Relaxed structures from a DFT study of the recoil ejection of F from the surface of α-cristobalite SiO2(101) with 4.9 single silanols per nm², then modified (added HF: 4.9 per nm²)

They can include metastable forms, forms that only their symmetry keeps from distorting, and reference structures, such as a clean host or a free molecule. Many lattices were held, and may come from another functional. Learned potentials proposed many of the starting structures, and made any amorphous part.

A slab (8 F, 24 H, 64 O and 32 Si atoms), relaxed in r2SCAN with the first 40 atoms held:
128
Lattice="12.8567 0 0 -2.0524 12.6918 0 0 0 25.8" pbc="T T F"
H 7.08 2.814 2
H 3.353 5.987 2
H -0.375 9.16 2
H 8.755 12.333 2
H 1.73 0.184 2.474
H 10.859 3.357 2.474
H 7.132 6.53 2.474
H 3.405 9.703 2.474
O 5.86 1.102 3.332
O 2.133 4.275 3.332
O 11.262 7.448 3.332
O 7.535 10.621 3.332
Si 6.589 2.542 3.355
Si 2.862 5.715 3.355
Si -0.866 8.888 3.355
Si 8.264 12.061 3.355
Si 2.254 0.295 3.843
O 9.267 0.518 3.773
Si 11.383 3.467 3.843
O 5.539 3.691 3.773
Si 7.656 6.64 3.843
O 1.812 6.864 3.773
Si 3.929 9.813 3.843
O 10.941 10.037 3.773
O 0 2.816 3.898
O 9.129 5.989 3.898
O 5.402 9.162 3.898
O 1.675 12.335 3.898
Si 5.232 0.017 4.345
O 2.383 1.84 4.29
Si 1.505 3.19 4.345
O 11.512 5.013 4.29
Si 10.634 6.363 4.345
O 7.785 8.186 4.29
Si 6.907 9.536 4.345
O 4.058 11.358 4.29
O 7.806 2.577 4.414
O 4.078 5.75 4.414
O 0.351 8.923 4.414
O 9.481 12.096 4.414
Si 9.104 1.721 4.848
Si 5.375 4.893 4.849
Si 1.65 8.066 4.848
Si 10.781 11.24 4.848
O 10.409 2.674 4.867
O 6.682 5.845 4.865
O 2.953 9.022 4.867
O -0.774 12.195 4.867
O 5.254 0.627 5.84
O 1.516 3.802 5.841
O 10.643 6.967 5.846
O 6.921 10.158 5.839
O 8.918 1.145 6.346
O 5.159 4.325 6.34
O 1.454 7.497 6.347
O 10.608 10.666 6.35
Si 4.694 0.357 7.325
Si 0.998 3.533 7.342
Si 10.121 6.69 7.348
O 5.69 8.394 7.318
Si 6.383 9.851 7.328
O 1.91 11.604 7.337
O 0.251 2.096 7.37
O 9.408 5.243 7.385
O 3.648 1.497 7.749
Si 9.5 1.263 7.849
O 7.256 3.791 7.839
Si 5.77 4.42 7.837
O -0.056 4.677 7.773
Si 2.066 7.619 7.84
O 9.071 7.835 7.783
O 5.314 10.974 7.781
O 10.979 0.625 7.941
O 3.543 6.989 7.899
Si -1.671 10.795 7.855
O -0.2 10.146 7.976
Si 12.488 0.989 8.348
O 9.612 2.798 8.336
O 5.911 5.962 8.312
Si 5.052 7.314 8.334
O 2.194 9.165 8.3
Si 1.32 10.506 8.347
O -1.542 12.34 8.312
O 5.913 0.365 8.386
O 2.216 3.574 8.389
Si 8.734 4.145 8.351
O 11.353 6.755 8.388
O 7.604 9.91 8.381
O 8.536 0.424 8.827
Si 3.488 2.69 8.849
O 4.826 3.586 8.822
Si -0.213 5.896 8.816
O 1.091 6.829 8.844
Si 8.897 9.06 8.817
O 10.196 10.004 8.844
Si 5.161 12.215 8.803
F 12.511 1.561 9.833
F 8.705 4.726 9.82
F 5.12 7.992 9.77
F 1.411 11.1 9.819
O 3.169 2.104 10.31
F -0.437 5.323 10.267
F 8.675 8.511 10.275
F 4.933 11.651 10.265
H 3.809 1.476 10.772
O 3.873 5.751 10.872
O 6.863 2.064 11.072
H 4.202 6.628 11.104
H 4.589 5.127 11.164
H 2.84 12.35 11.279
H 1.824 2.386 11.374
H 6.433 2.924 11.372
H 5.69 1.028 11.451
O 4.806 0.565 11.603
H 7.682 1.987 11.575
H 0.349 2.229 11.831
F 5.602 4.094 11.907
H 2.606 5.369 12.046
O 1.218 2.513 12.139
H 1.6 4.29 12.587
O 2.164 5.039 12.866
H 4.882 3.942 12.998
H 3.812 0.964 13.112
H 2.41 1.606 13.329
H 3.346 4.378 13.524
O 3.266 1.438 13.77
O 4.193 3.853 13.823
H 3.892 2.882 13.879
